rhombohedral LaY12Zr2MoO24 (#148)
functional: r²SCAN
theoretical density: 5.26 g cm⁻³
formation energy ΔE_cp relative to the most competing phases: 142 meV per atom
atomisation energy per atom: 7.08 eV per atom

triclinic Ag8MnGa7O8SeS7 (#1)
functional: r²SCAN
theoretical density: 5.11 g cm⁻³

InAl2Sb3 (P3m1)
functional: r²SCAN+rVV10
theoretical density: 4.78 g cm⁻³
formation energy ΔE_cp relative to the most competing phases: 14 meV per atom
atomisation energy per atom: 3.30 eV per atom

FeCoSn2 (P2/m)
functional: r²SCAN
theoretical density: 8.26 g cm⁻³
formation energy ΔE_cp relative to the most competing phases: 178 meV per atom
atomisation energy per atom: 3.91 eV per atom
DOS(E_F): 0.38 per eV per atom

ZnFe7O12 (P-1)
functional: r²SCAN+U
theoretical density: 5.31 g cm⁻³

Pd2Cd3 (Immm)
functional: r²SCAN+rVV10
theoretical density: 10.53 g cm⁻³
formation energy ΔE_cp relative to the most competing phases: 16 meV per atom
atomisation energy per atom: 2.95 eV per atom
DOS(E_F): 0.30 per eV per atom

cubic Co2BeAl (#225)
functional: GGA-PBEsol
theoretical density: 6.41 g cm⁻³
formation energy ΔE_cp relative to the most competing phases: 42 meV per atom
DOS(E_F): 0.50 per eV per atom

trigonal aluminium(I) oxide (Al2O) (#164)
functional: r²SCAN+rVV10
theoretical density: 3.18 g cm⁻³
formation energy ΔE_cp relative to the most competing phases: 169 meV per atom
atomisation energy per atom: 5.15 eV per atom
DOS(E_F): 0.31 per eV per atom

trigonal Sc2Ti6TaN9 (#162)
functional: r²SCAN
theoretical density: 6.34 g cm⁻³
formation energy ΔE_cp relative to the most competing phases: 42 meV per atom
atomisation energy per atom: 6.76 eV per atom
DOS(E_F): 0.39 per eV per atom

orthorhombic Fe3Pt13 (#38)
functional: r²SCAN
theoretical density: 18.80 g cm⁻³
formation energy ΔE_cp relative to the most competing phases: 97 meV per atom
atomisation energy per atom: 5.64 eV per atom
DOS(E_F): 0.78 per eV per atom

hexagonal Lu3Ni7B2 (#194)
functional: r²SCAN
theoretical density: 10.54 g cm⁻³
formation energy ΔE_cp relative to the most competing phases: -29 meV per atom
atomisation energy per atom: 5.37 eV per atom
DOS(E_F): 0.45 per eV per atom

trigonal BaAg2SiSe4 (#152)
functional: r²SCAN+rVV10
theoretical density: 5.41 g cm⁻³
formation energy ΔE_cp relative to the most competing phases: 15 meV per atom
atomisation energy per atom: 3.93 eV per atom
experimental value: BaAg2SiSe4 (tetragonal, I-42m): density = 5.631 g/cm³ (calculated from X-ray cell)